LDA run on (11-20) MgSc4AgZn2 surface (R-3m), t_film = 11.9 Å (remark: doubtful: it includes the strain energy of another functional's geometry) finished: E_surf = 1.6 J m-2